DFT results

Within SevenNet-0 (machine-learned potential), RbK3I4 (Cmmm) is found to have a shear modulus (VRH average) of 2.97 GPa, a VRH-averaged elastic modulus E of 8.16 GPa, a polycrystalline Poisson's ratio ν (Hill average) of 0.376, an isotropic aggregate V<sub>P</sub> of 2.203 km s⁻¹, a shear sound speed (polycrystalline) of 0.983 km s⁻¹ and a θ<sub>D</sub> from the mean sound velocity of 90.84 K. Pt<sub>6</sub>Fe<sub>5</sub>Mn (#65) (at the lattice parameters of MnFe<sub>5</sub>Ni<sub>6</sub>) was studied in SevenNet-0 (machine-learned potential), where its shear modulus (VRH average) equals 94.21 GPa, its VRH-averaged elastic modulus E equals 271.1 GPa, its polycrystalline Poisson's ratio ν (Hill average) equals 0.439, its isotropic aggregate V<sub>P</sub> equals 6.829 km s⁻¹, its shear sound speed (polycrystalline) equals 2.259 km s⁻¹ and its θ<sub>D</sub> from the mean sound velocity equals 341.3 K. Within SevenNet-l3i5 (machine-learned potential), SrO<sub>4</sub> (#15) is found to have a shear modulus (VRH average) of 21.29 GPa, a VRH-averaged elastic modulus E of 56.32 GPa, a polycrystalline Poisson's ratio ν (Hill average) of 0.323, an isotropic aggregate V<sub>P</sub> of 4.552 km s⁻¹, a shear sound speed (polycrystalline) of 2.329 km s⁻¹ and a θ<sub>D</sub> from the mean sound velocity of 331.8 K. CaLaAuCu (F-43m) was studied in PET-OMAD-S (machine-learned potential), where its shear modulus (VRH average) equals 21.93 GPa, its VRH-averaged elastic modulus E equals 58.48 GPa, its C<sub>11</sub> equals 83.96 GPa, its C<sub>12</sub> equals 45.72 GPa, its C<sub>44</sub> equals 24.03 GPa and its polycrystalline Poisson's ratio ν (Hill average) equals 0.333. Within PET-OMAD-S (machine-learned potential), Be<sub>4</sub>HgS<sub>2</sub>Te<sub>3</sub> (#160) is found to have a shear modulus (VRH average) of 29.01 GPa, a VRH-averaged elastic modulus E of 75.27 GPa, a C<sub>11</sub> of 94.92 GPa, a C<sub>12</sub> of 35.58 GPa, a C<sub>13</sub> of 42.58 GPa and a C<sub>33</sub> of 136.6 GPa. Within MACE-MPA-0 (machine-learned potential), Na<sub>2</sub>CsAs (#160) is found to have a shear modulus (VRH average) of 7.52 GPa, a VRH-averaged elastic modulus E of 18.57 GPa, a total-energy difference E − E_Pmmn of 22.56 meV atom⁻¹ and a polycrystalline Poisson's ratio ν (Hill average) of 0.235. Sc<sub>2</sub>Pb<sub>2</sub>S<sub>3</sub>Po<sub>2</sub> (#164) was studied in r2SCAN+rVV10, where its shear modulus (VRH average) equals 10.95 GPa, its VRH-averaged elastic modulus E equals 29.96 GPa, its C<sub>11</sub> equals 67.33 GPa, its C<sub>12</sub> equals 38.00 GPa, its C<sub>13</sub> equals 23.90 GPa and its C<sub>33</sub> equals 46.35 GPa. Na<sub>2</sub>BeGeS<sub>4</sub> (#82) was studied in PET-OMat-S (machine-learned potential), where its shear modulus (VRH average) equals 15.29 GPa, its VRH-averaged elastic modulus E equals 40.50 GPa, its C<sub>11</sub> equals 82.37 GPa, its C<sub>12</sub> equals 26.98 GPa, its C<sub>13</sub> equals 31.37 GPa and its C<sub>33</sub> equals 35.51 GPa. GaCrInF<sub>6</sub> (#5) was studied in HISS, where its shear modulus (VRH average) equals 11.75 GPa, its VRH-averaged elastic modulus E equals 31.18 GPa, its maximum spin magnetic moment on a single atom equals 3.382 Bohr magnetons, its polycrystalline Poisson's ratio ν (Hill average) equals 0.327, its isotropic aggregate V<sub>P</sub> equals 3.471 km s⁻¹ and its shear sound speed (polycrystalline) equals 1.761 km s⁻¹. Within SevenNet-0+D3(BJ) (machine-learned potential), Sb<sub>2</sub>STe<sub>2</sub> (#10) is found to have a shear modulus (VRH average) of 11.83 GPa, a VRH-averaged elastic modulus E of 32.54 GPa and a polycrystalline Poisson's ratio ν (Hill average) of 0.376. Pt<sub>5</sub>ScAs (#123) was studied in MACE-MPA-0 (machine-learned potential), where its shear modulus (VRH average) equals 64.94 GPa, its VRH-averaged elastic modulus E equals 175.1 GPa, its C<sub>11</sub> equals 259.3 GPa, its C<sub>12</sub> equals 167.7 GPa, its C<sub>13</sub> equals 149.5 GPa and its C<sub>33</sub> equals 274.2 GPa. NiCuNaSe<sub>2</sub> (#8) was studied in SevenNet-0 (machine-learned potential), where its shear modulus (VRH average) equals 14.73 GPa, its VRH-averaged elastic modulus E equals 39.97 GPa, its maximum phonon frequency at Γ (simulation cell) equals 188.2 cm⁻¹, its polycrystalline Poisson's ratio ν (Hill average) equals 0.357, its isotropic aggregate V<sub>P</sub> equals 3.561 km s⁻¹ and its shear sound speed (polycrystalline) equals 1.681 km s⁻¹. Hf3TaMn4 (P4/mmm) was studied in MACE-MPA-0 (machine-learned potential), where its shear modulus (VRH average) equals 88.81 GPa, its VRH-averaged elastic modulus E equals 224.9 GPa, its C<sub>11</sub> equals 300.2 GPa, its C<sub>12</sub> equals 91.65 GPa, its C<sub>13</sub> equals 93.10 GPa and its C<sub>33</sub> equals 286.7 GPa. Within PET-OMat-S (machine-learned potential), Fe4Co3Pt2 (Imm2) is found to have a shear modulus (VRH average) of 54.29 GPa, a VRH-averaged elastic modulus E of 144.4 GPa, a polycrystalline Poisson's ratio ν (Hill average) of 0.330, an isotropic aggregate V<sub>P</sub> of 4.281 km s⁻¹, a shear sound speed (polycrystalline) of 2.158 km s⁻¹ and a θ<sub>D</sub> from the mean sound velocity of 310.3 K. Within PBEsol, CdCaOS (#186) (at the lattice parameters of CaZnOS) is found to have a shear modulus (VRH average) of 25.69 GPa, a VRH-averaged elastic modulus E of 71.84 GPa, a C<sub>11</sub> of 162.3 GPa, a C<sub>12</sub> of 101.2 GPa and a C<sub>13</sub> of 101.3 GPa. CuAg<sub>2</sub>AsTe<sub>4</sub> (#82) was studied in PET-MAD-S 1.6 (machine-learned potential), where its shear modulus (VRH average) equals 12.74 GPa, its VRH-averaged elastic modulus E equals 34.93 GPa, its C<sub>11</sub> equals 57.76 GPa, its C<sub>12</sub> equals 42.69 GPa, its C<sub>13</sub> equals 39.12 GPa and its C<sub>33</sub> equals 50.20 GPa. PbHgCuAgS<sub>4</sub> (#82) was studied in PET-OMAD-S (machine-learned potential), where its shear modulus (VRH average) equals 15.91 GPa, its VRH-averaged elastic modulus E equals 43.86 GPa, its C<sub>11</sub> equals 73.33 GPa, its C<sub>12</sub> equals 55.22 GPa, its C<sub>13</sub> equals 54.38 GPa and its C<sub>33</sub> equals 68.63 GPa. In<sub>2</sub>ZnGeAs<sub>4</sub> (#121) (at the lattice parameters of ZnIn<sub>2</sub>SnAs<sub>4</sub>) was studied in PBEsol, where its shear modulus (VRH average) equals 29.76 GPa, its VRH-averaged elastic modulus E equals 73.75 GPa, its C<sub>11</sub> equals 73.92 GPa, its C<sub>12</sub> equals 32.83 GPa, its C<sub>13</sub> equals 33.57 GPa and its C<sub>33</sub> equals 76.35 GPa. Within SevenNet-l3i5 (machine-learned potential), Ba<sub>3</sub>OS<sub>2</sub> (#164) (P3m1 ordered phase, 17% dissimilar pairs) is found to have a shear modulus (VRH average) of 21.40 GPa, a VRH-averaged elastic modulus E of 55.52 GPa, a C<sub>11</sub> of 67.61 GPa, a C<sub>12</sub> of 35.04 GPa, a C<sub>13</sub> of 32.69 GPa and a C<sub>33</sub> of 74.63 GPa. Within PBEsol, RhTiLiGe (#216) (at the lattice parameters of LiHfRhGe) is found to have a shear modulus (VRH average) of 57.71 GPa, a VRH-averaged elastic modulus E of 145.3 GPa, a C<sub>11</sub> of 142.6 GPa, a C<sub>12</sub> of 79.30 GPa and a C<sub>44</sub> of 86.21 GPa. PtPd<sub>2</sub>CoGe<sub>8</sub> (#5) was studied in PET-OMat-S (machine-learned potential), where its shear modulus (VRH average) equals 28.42 GPa, its VRH-averaged elastic modulus E equals 78.44 GPa, its polycrystalline Poisson's ratio ν (Hill average) equals 0.380, its isotropic aggregate V<sub>P</sub> equals 4.162 km s⁻¹, its shear sound speed (polycrystalline) equals 1.831 km s⁻¹ and its θ<sub>D</sub> from the mean sound velocity equals 238.9 K. Within SevenNet-0 (machine-learned potential), CuLiNaF<sub>6</sub> (#163) is found to have a shear modulus (VRH average) of 13.66 GPa, a VRH-averaged elastic modulus E of 35.80 GPa, a maximum phonon frequency at Γ (simulation cell) of 461.3 cm⁻¹, an E − E(P312 ordering) of -3.128 meV atom⁻¹, a polycrystalline Poisson's ratio ν (Hill average) of 0.310 and an isotropic aggregate V<sub>P</sub> of 3.995 km s⁻¹. Within MACE-MPA-0 (machine-learned potential), NiPt<sub>4</sub>Fe<sub>5</sub> (#47) is found to have a shear modulus (VRH average) of 78.90 GPa, a VRH-averaged elastic modulus E of 208.5 GPa, a polycrystalline Poisson's ratio ν (Hill average) of 0.322, an isotropic aggregate V<sub>P</sub> of 4.688 km s⁻¹, a shear sound speed (polycrystalline) of 2.404 km s⁻¹ and a θ<sub>D</sub> from the mean sound velocity of 335.8 K. KH<sub>2</sub>PO<sub>3</sub>Se (#8) was studied in MACE-MPA-0 (machine-learned potential), where its shear modulus (VRH average) equals 8.87 GPa, its VRH-averaged elastic modulus E equals 23.26 GPa, its polycrystalline Poisson's ratio ν (Hill average) equals 0.310, its isotropic aggregate V<sub>P</sub> equals 3.546 km s⁻¹, its shear sound speed (polycrystalline) equals 1.860 km s⁻¹ and its θ<sub>D</sub> from the mean sound velocity equals 245.2 K.